First-principles data

compound; space group; functional; remark; alloy formation enthalpy from the R3m parent compounds WSTe and WSeTe [meV/atom]
W4SeS3Te4; Pm; hybrid DFT (HSE06); doubtful: it includes the strain energy of another functional's geometry; -0.848